Calculated properties

Task: estimate the PBEsol result for RhPtO4 in Cmmm, No. 65.
Answer: N(E) within ~0.2 eV of EF 0.649 states/eV per atom

Q: What does PBEsol give for NiIrSi2 (100) in Pmn2_1, No. 31 (slab thickness = 3.4 Å)?
A: The N(E) within ~0.2 eV of EF is 0.718 states/eV per atom.

Q: What does PBE give for RuNiGaAl in P4mm?
A: The N(E) within ~0.2 eV of EF is 0.346 states/eV per atom and the mean Fermi speed is 5.319 10⁵ m/s.

Q: What does vdW-DF-C09 give for Ni2InSn in Fm-3m, No. 225?
A: The N(E) within ~0.2 eV of EF is 0.325 states/eV per atom and the mean Fermi speed is 7.941 10⁵ m/s.